crystal & space group & functional & remark & magnetic moment per atom [Bohr magnetons per atom] & measured \\
\hline
Mn7SnO12 & Pa-3 & r²SCAN+U & - & 1.4 & - \\
PtAu2ZrO5 & Pm & DFT (r2SCAN) & - & 0.0 & - \\
BaRuO4 & I41/amd, tetragonal & DFT (r2SCAN) & - & 0.0 & - \\
NbCrPt5 & Amm2, orthorhombic & DFT (r2SCAN) & - & 0.0 & - \\
Fe2CoNi & Fm-3m, cubic & DFT (r2SCAN) & - & 2.2 & - \\
Heusler Rh2MnGe & - & DFT (r2SCAN) & - & 1.3 & saturation moment per atom 1.16 μB (L2_1 Heusler) \\
Mn5PtAs2 & Pmm2, orthorhombic & r²SCAN+rVV10 & the magnetic order is undecided & 0.4 & - \\
MgZnBeS3 & R3m, rhombohedral & r²SCAN+rVV10 & - & 0.0 & - \\
Ti3V10O16 & R-3m, rhombohedral & r²SCAN+U & - & 0.0 & - \\
Ni3Mn2NbO8 & C2/m & r²SCAN+U & - & 0.5 & - \\
Cu3ZnFe8O16 & P-4m2, tetragonal & r²SCAN+U & - & 1.3 & - \\
Y2CoTi2N5 & C2/m & DFT (r2SCAN) & the magnetic order is undecided & 0.0 & - \\
NbGe6 & P6/mmm, hexagonal & DFT (r2SCAN) & - & 0.0 & - \\
ZnAlPO & Pca21, orthorhombic & r²SCAN+rVV10 & - & 0.0 & - \\
Fe3Co4Sn & P4/mmm, tetragonal & DFT (r2SCAN) & - & 2.0 & - \\
NbPd3Te3 & Pnma, orthorhombic & r²SCAN+rVV10 & - & 0.0 & - \\